DFT results

| crystal | symmetry | system | method | remark | result | expt. |
|---|---|---|---|---|---|---|
| Si₂CGe | Pmn2₁ | (100) face, 9.9 Å film | DFT-PBEsol | - | VBM depth below vacuum 4.9 eV | - |
| ZnS | P4₂/mnm | neutral point defect Va_Zn, 32-atom cell | DFT-PBEsol | - | mean radial shift ⟨Δr⟩ of the defect's first neighbours (negative if inward) -0.064 Å; maximum host-atom displacement 0.125 Å | - |
| Mg₂GaAlIn₂O₈ | Pm | - | SevenNet-0 (machine-learned potential) | - | GH 55.19 GPa; Young's modulus (Voigt–Reuss–Hill average) 147.2 GPa; maximum zone-centre phonon frequency ω_max of the modelled cell 637.5 1/cm; enthalpy of mixing ΔH_mix from the R3m end members InGaMgO₄ and InAlMgO₄ -1.860 meV atom⁻¹; νH 0.333; polycrystalline longitudinal elastic wave velocity vl 6.603 km s⁻¹ | - |
| Cd₂Mg₂Se₃Te | P3m1 | - | PET-MAD-S 1.6 (machine-learned potential) | - | volume per atom 29 A^3/atom | - |
| TaZrHf₂Se₈ | P2/m | point defect La_Hf (site 2 of 2), 1 in 4 | PBE+D3(BJ) | - | ΔE_sub 0.8 eV | - |
| rock-salt KCl | Fm3̄m | (001) face, 12.5 Å film | PBE+D3(BJ) | doubtful: it includes the strain energy of another functional's geometry | surface energy 0.2 J/m2 | surface energy = 0.11 J/m² ((001) face, extrapolated to 0 K, cleavage or contact angle) |
| SnInCuAu | P3m1 | - | DFT-PBE | - | calculated band-gap energy 0.0 eV | - |
| GaMg₆Sb | Pmm2 | neutral point defect Mg_Sb, 32-atom cell, from the pure elements | DFT-PBE | doubtful: it includes the strain energy of another functional's geometry | defect formation enthalpy ΔHf 0.5 eV | - |